Q: What does HSE06 on r2SCAN geometries give for the P-4m2 phase of GaAlAs2 in which tellurium substitutes for 6.25% of the arsenic atoms (1.4×10²¹ dopants per cm³) (long-range-ordered alloy, regularly spaced neutral dopants, constrained to the pristine r2SCAN cell, no SO coupling) (remark: this method missed its lab check)?
A: The theoretical change in the band gap (undoped host with as many electrons in jellium) is -0.018 eV.

Task: estimate the HSE06 ΔSCF on r2SCAN+rVV10 geometries result for a surface O atom (bonded to 2 La, and to C of the adsorbate; 1.6 Å above the adsorbate-free surface's top heavy atom) beside reacted hexafluorobutadiene (split into 3 × F (on La) and C4F3 (on La and O)) on La2O3(0001) (hexagonal phase, clean surface) (surface coverage 0.83 nm⁻²) (remark: its lab check passed, but had no case like this; the substrate's O line converged slowly; other products may be lower; a little less sure, as it converged slowly).
Answer: core-level O 1s binding-energy shift (relative to the substrate's own line) 4.77 eV

Q: What does PBEsol on r2SCAN+rVV10 geometries give for a (100) slab in vacuum with 7 cation layers cleaved from bulk rock-salt MgO (space group Fm-3m) (unpassivated slab, 3×3 in-plane supercell, 1 Be in place of Mg per 79 Å², dopants in the second cation plane) (remark: the same calculation in r2SCAN+rVV10 missed its lab check)?
A: The segregation energy from the film's middle (negative if favorable) is -0.051 eV per Be.

Q: What does r2SCAN meta-GGA give for H_i–H_i in alpha-tin monoxide (space group P4/nmm, tetragonal) (charge +2, C1 symmetry, local vibrational mode: the 3rd highest of 6, a bend or wag of H across its bond to O) (remark: the structure may be metastable in r2SCAN)?
A: The isotope shift of the harmonic wavenumber (D in place of H at both of the defect's H) is -292.9 cm-1 and the harmonic H/D wavenumber ratio (D in place of H at both of the defect's H) is 1.397.

Task: estimate the HSE06 on r2SCAN geometries result for a Zn atom (bonded to 4 O; 3.17 Å from the defect) at interstitial H (charge +1; as a hydroxyl; nearest metals Zn at 2.4 Å, Zn at 2.5 Å, In at 2.6 Å, In at 2.9 Å and Zn at 2.9 Å) in amorphous In-Zn oxide (In:Zn = 1:3) (remark: such values missed their lab check; a learned potential made the glass; includes a lasting rearrangement of the glass).
Answer: quadrupole coupling C_Q of ⁶⁷Zn -9.8 MHz

Q: What does r2SCAN+rVV10 give for the band of the rock of CH3 bonded to Si (mixed with the antisymmetric Si-C stretch of CH3 bonded to Si; the 3rd highest in wavenumber of 4 such; 2 modes per cell) at the reacting site after the step SiMe3(NMe2) → SiMe3* + NMe2* on InP(110), clean surface (in-plane cell area of 1.5 nm²) (remark: not checked against measurements; the product may have lower forms)?
A: The infrared intensity (per cell, field normal to the surface) is 1.5 km/mol.

Q: What does RPBE on rescaled r2SCAN geometries give for C trapped at a vacancy of Hf in HfN (hafnium nitride) (space group Fm-3m, cubic) (C coordination: 1 N, host N off-site) (remark: not checked against measurements)?
A: The binding energy of interstitial C to the vacancy (positive if they attract, without zero-point energy) is 0.65 eV and the binding energy of interstitial C to the vacancy (positive if they attract, with zero-point energy from r2SCAN) is 0.62 eV.

Q: What does harmonic transition-state theory on rev-vdW-DF2 give for Al(CH3CH(CH2)CH3)2(EtCp)* → Al(CH3CH(CH2)CH3)2* + EtCp* on the Al-terminated (100) surface of NiAl (remark: this method missed its lab check on barriers; the path may not begin at the reactant's pose; further bonds break past the saddle)?
A: The log10 of the backward rate constant in s⁻¹ (300 °C, per site at unit coverages) is -1.3 and the log10 of the reaction probability per collision from the gas (300 °C) is 0.0.